Simulation summary

Crystal; Symmetry; Case; Theory; Remark; Result
Ag4Ba3S6Sr; Cm; in the unit cell of Ba3SrAg4Se6; PET-OMAD-S (machine-learned potential); -; lowest Γ-point phonon frequency excluding acoustic modes (imaginary reported as negative) 24.93 cm-1
AlBi2CrO6; R3; -; r²SCAN; -; "directionally averaged hole effective mass (harmonic mean) 1.920 m_0; maximum spin magnetic moment on a single atom 2.532 μ_B"
AgBCuGaO4; I-4; -; SevenNet-0 (machine-learned potential); doubtful: the cell and its end members may not have kept one structure; enthalpy of mixing ΔH_mix from the I-4 end members Ag2GaBO4 and Cu2GaBO4 3.924 meV/atom
Mg2MoO8Sc2W; C2/m; +1.5% uniaxial deformation along [010]; r²SCAN; not the ground state; applied uniaxial stress (σ > 0 for tension) 3.223 GPa